Simulation summary

PtSeO4 in I-4
functional: MACE-MPA-0 (machine-learned potential)
remark: without LO-TO splitting
top zone-centre optical mode: 590 cm-1

Rh3V2Mg in P4/mmm
functional: PET-OMat-S (machine-learned potential)
remark: without LO-TO splitting
top zone-centre optical mode: 283 cm-1

Ga2In3P4Sb in Cm
functional: PBEsol
remark: without LO-TO splitting
top zone-centre optical mode: 353 cm-1

Pt5Cu in P-62m
functional: PBEsol
remark: without LO-TO splitting
top zone-centre optical mode: 190 cm-1

InCd2AgSe2S2 in Fmm2, lattice parameters set to NaCd2InSe2S2 values
functional: r²SCAN
remark: without LO-TO splitting
top zone-centre optical mode: 277 cm-1

Mg2NaKAs2 in P4mm
functional: HSE06
remark: without LO-TO splitting
top zone-centre optical mode: 306 cm-1

PtSnTe4 in Imma
functional: r²SCAN
remark: without LO-TO splitting
top zone-centre optical mode: 175 cm-1

Ca2MgPAs in Cmc21
functional: r²SCAN
remark: without LO-TO splitting
top zone-centre optical mode: 351 cm-1

In2Al2P3Bi in Amm2
functional: r²SCAN
remark: without LO-TO splitting
top zone-centre optical mode: 414 cm-1

Ga3La2Ca in P4/mmm, +2.4% [001] uniaxial strain, lateral dimensions fixed
functional: HSE06
remark: without LO-TO splitting
top zone-centre optical mode: 168 cm-1

Pb3Ge5 in Amm2
functional: PET-OMat-S (machine-learned potential)
remark: doubtful: it relaxed to a cell whose proportions differ from the given one's by over 8%; without LO-TO splitting
top zone-centre optical mode: 238 cm-1

MgLi2Br4 in Cmmm
functional: PBEsol
remark: without LO-TO splitting
top zone-centre optical mode: 344 cm-1